Computed values

r2SCAN gives Nb12Mn3Ru [Pm-3m, no. 221] a magnetization M of 0.07 Bohr magnetons per atom. r2SCAN predicts that Cu8Mg3O16 [P-4, no. 81] (remark: the magnetic order is undecided) has a magnetization M of 0.07 Bohr magnetons per atom. r2SCAN predicts that KCu2H3S2O10 [C2/m, no. 12] has a magnetization M of 0.00 Bohr magnetons per atom. r2SCAN predicts that TiTaFe4SnGe [P4/mmm, no. 123] has a magnetization M of 0.00 Bohr magnetons per atom. r2SCAN gives B6P [Pmna] a magnetization M of 0.00 Bohr magnetons per atom. r2SCAN gives Ti3RuC [P4/mmm, no. 123] a magnetization M of 0.00 Bohr magnetons per atom. r2SCAN predicts that ZnMo2O7 [P-1, no. 2] has a magnetization M of 0.00 Bohr magnetons per atom. r2SCAN predicts that Ge2V3S6 [R-3, no. 148] has a magnetization M of 0.00 Bohr magnetons per atom. HSE06 gives ordered Mg0.4Cd0.6GeP2 [I-4, no. 82] a magnetization M of 0.00 Bohr magnetons per atom. HSE06+D3 predicts that V3As2Se3 [P1, no. 1] has a magnetization M of 0.00 Bohr magnetons per atom. r2SCAN predicts that TiNi3 [R-3m] has a magnetization M of 0.00 Bohr magnetons per atom. r2SCAN gives Ti3Ta2N4 [C2, no. 5] a magnetization M of 0.00 Bohr magnetons per atom.